Calculated properties

Compound; Theory; Remark; Result
4H-SiC, doped with 10^20.5 cm⁻³ Al, grown at 2200 °C with anion share 0.9 and 10^−1 bar of hydrogen; VASP (PBEsol with hybrid band edges); hydrogen from H2 or its compound with the anion, whichever gives it the lower chemical potential; "log₁₀ of the valence-band hole concentration in cm⁻³ 18.14; acceptor binding energy 0.354 eV; chemical-potential supersaturation 0.127 eV"
ZnTe with 10^17 phosphorus dopant atoms per cubic centimetre, synthesized at 700 °C with the anion share set to 0.3; VASP (PBEsol); -; "log₁₀ of the valence-band hole concentration in cm⁻³ 17.69; chemical-potential supersaturation -0.944 eV"